Computed values

luzonite-type Ga<sub>0.75</sub>Al<sub>0.25</sub>As, Re replacing Ga, alloy with ordered site occupancies; DFT (r2SCAN) (remark: the spin is unsure); local moment on the Re atom (charge -1, in its PAW sphere): 0.48 μB
indium gallium oxide (amorphous, 2 In per 1 Ga), O atom (neighbours In at 2.03 Å (which has 5 O), Ga at 2.08 Å (5 O), In at 2.26 Å (6 O), In at 2.33 Å (6 O); 2.65 Å from the defect) at an O vacancy holding one H (charge -1; as H on metal; the missing O was bonded to 2 In and 1 Ga; nearest metals Ga at 1.8 Å, In at 2.0 Å, In at 2.4 Å, In at 3.4 Å and In at 3.5 Å); DFT (r2SCAN) (remark: not checked against measurements; a learned potential made the glass; it may ionize in a larger cell; metals trap two of the electrons, and in HSE06 such forms are almost never as stable as charge +1; includes a lasting rearrangement of the glass; without the cell's charged background, about 0.2 eV higher per unit of positive charge; with the core hole its sign may differ); initial-state O 1s binding-energy shift (relative to its element's mean in the defect-free film): -0.24 eV; initial-state O 1s binding-energy shift (relative to the same atom without the defect): 0.51 eV
Ge(100)-(2×1), with one Cl on each dimer atom, C atom (in C8H24HfN4; bonded to 3 H and N; C-N 1.45 Å; one of 6 alike) of reacted Hf(NMe2)4 (turned into C8H24ClHfN4 (with Cl from the slab, on Ge)), coverage 0.78 per nm²; HSE06 ΔSCF on r2SCAN+rVV10 geometries (remark: its lab check passed, but had no case like this; other products may be lower); core-level C 1s binding energy (from the vacuum level of the adsorbate-free surface, calibrated to one measured line): 290.74 eV
amorphous Ga-Zn oxide (Ga:Zn = 2:1), O atom (bonded to 1 Ga and 2 Zn; 3.86 Å from the defect) at an O vacancy with one H 2.0 Å away (charge -1; as H on metal; the missing O was bonded to 2 Ga and 2 Zn; the metals nearest to the vacant site are Ga at 1.5 Å, Zn at 1.6 Å, Ga at 2.0 Å, Zn at 2.7 Å and Zn at 2.8 Å); HSE06 on r2SCAN geometries (remark: such values missed their lab check; a learned potential made the glass; metals trap two of the electrons); quadrupole coupling C_Q of ¹⁷O: 5.33 MHz
bond cleavage in HCOOH* to yield HCOO* and H* on Mo(110) with an acetylacetonate adlayer of 2.3 ligands nm⁻², 1.75 nm² cell, acac: acetylacetonate; r2SCAN+rVV10//rev-vdW-DF2 (remark: the same calculation in rev-vdW-DF2 missed its lab check on clean surfaces' barriers; the layer has a lower arrangement that the search missed); activation barrier from the adsorbed reactant: 0.19 eV; reverse activation barrier from the separately adsorbed products: 1.70 eV
AlN(0001) with 75% F coverage relative to the top-layer Al sites, C atom (bonded to 3 H and In; C-In 2.11 Å) of intact adsorbed InMe3, adsorbate coverage of 1.00 per nm²; HSE06 ΔSCF on r2SCAN+rVV10 geometries (remark: not checked against measurements; the slab has an unscreened polarization field; partly dissociated, with a bond stretched by over 18%; at best metastable, as a reacted form is lower; a bond of the surface opens); core-level C 1s binding-energy shift (relative to C bonded to 3 H and In in gaseous InMe3): 1.35 eV
clean (11-20) surface of the 4H polytype of SiC, O atom (bonded to 3 Si of the surface) of adsorbed atomic O, adsorbate coverage of 0.93 per nm²; PBEsol ΔSCF on r2SCAN+rVV10 geometries (remark: not checked against measurements; a bond of the surface opens); core-level O 1s binding-energy shift (relative to O bonded to 2 H in gaseous H2O): -2.07 eV
6-layer WSe<sub>2</sub> stack with stacking sequence AbA CaC BcB CaC AbA BcB from bottom to top, site order: bottom to top, uppercase = anion; DFT (LDA) (remark: not checked against measurements); lattice constant (fixed at the lone layer's): 3.252 Å; electrostatic potential step (vacuum above minus below): -65.4 mV; out-of-plane 2D polarization (positive upward): -0.579 pC/m
elementary step AlBrI<sub>3</sub>* → AlBrI<sub>2</sub>* + I* on D0₂₃-type ZrAl<sub>3</sub>(110) with Al termination; optB88-vdW//rev-vdW-DF2 (remark: this method puts whole depositions too far uphill); reaction energy (each species adsorbed separately): -1.21 eV
gas-phase dissociation YEt2(NH2)⁻ (rearranged) → YEt(NH2)⁻ + C2H5; ωB97M-V//ωB97X-D3(BJ) (remark: not checked against measurements); dissociation energy at 0 K: 2.26 eV
lone zirconium adatom on suspended monolayer 1H-MoTe<sub>2</sub> with a molybdenum monovacancy; rev-vdW-DF2 on r2SCAN+rVV10 geometries (remark: the same calculation in r2SCAN+rVV10 missed its lab check); binding energy (at its deepest site, against the free atom, positive if bound): 10.98 eV; energy relative to the free atom (at the transition state for passing through): -4.53 eV; energy relative to an adatom on the pristine sheet (at its deepest site): -8.59 eV; energy relative to an adatom on the pristine sheet (at the transition state for passing through): -2.14 eV
indium zinc oxide (amorphous, 1 In per 2 Zn), O atom (bonded to 2 In and 2 Zn; 3.39 Å from the defect) at interstitial H (charge +1; as a hydroxyl; nearest metals Zn at 2.4 Å, Zn at 2.5 Å, Zn at 2.5 Å, In at 2.6 Å and Zn at 2.6 Å); LAK on r2SCAN geometries (remark: such values missed their lab check; a learned potential made the glass); quadrupole coupling C_Q of ¹⁷O: 2.06 MHz
Si, Al–S complex (Al<sub>Si</sub>–S<sub>Si</sub>), total spin moment of 0 μB in the +1 charge state and 1 μB in the 0 charge state; HISS (remark: such values missed their lab check); vertical emission energy if radiative (electron capture at charge +1): 0.17 eV; vertical photoionization energy (electron release from charge 0): 0.71 eV; vertical emission energy if radiative (hole capture at charge 0): 0.71 eV; vertical photoionization energy (hole release from charge +1): 1.25 eV
NH<sub>3</sub>* + F* → NH<sub>2</sub>* + HF* over Rh(111) at an F precoverage of 11.9 per nm², surface cell area 1.01 nm²; harmonic transition-state theory on optB88-vdW//rev-vdW-DF2 (remark: the same calculation in rev-vdW-DF2 missed its lab check on clean surfaces' barriers; an adsorbed state may be short-lived; the layer rearranges into a higher form than its reference, and a lower one may exist; the barrier may be too high, as the path starts above the reactants' lowest state; the saddle has no imaginary mode on a rigid slab); log10 of the backward rate constant in s⁻¹ (300 °C, per site at unit coverages): 0.3
hydroxylated rutile SnO2(110), with 4.7 terminal OH and 4.7 bridging OH per nm², ordered monolayer of the silanetriol C6H8O3Si (O-H* + R-Si(OH)3 → O-Si(OH)2R* + H2O, R = phenyl); BEEF-vdW on rev-vdW-DF2 geometries (remark: this kind of calculation missed its lab check; sensitive to the slab's thickness; the silanes aren't cross-linked; at one density or more, includes a rearrangement of the surface); packing density with the lowest energy per molecule (out of 3.11 and 4.66): 3.11 molecules/nm²
ordered Hf<sub>0.5</sub>Zr<sub>0.5</sub>O<sub>2</sub> [Pc], Ga–Y complex (Ga<sub>Hf</sub>–Y<sub>Zr</sub>), polar orthorhombic phase, Hf and Zr in alternate (001) planes, charge 0, atom: O with 1 O at 1.50 Å, 1 Ga at 1.94 Å and 1 Zr at 2.32 Å, 1.9 Å from the defect; DFT (r2SCAN); Bader charge of O (ground state): -0.71 e; change in the Bader charge of O (from the perfect crystal): 0.62 e